Calculated properties

## Lu2Ni2Al (Immm)
r²SCAN results
volume per atom: 17.5 Å³ per atom